DFT results

Q: What does DFT (LDA) give for K2PdS2 in Cmc2_1, No. 36 (remark: doubtful: it includes the strain energy of another functional's geometry)?
A: The enthalpy of formation is -1.01 eV atom⁻¹.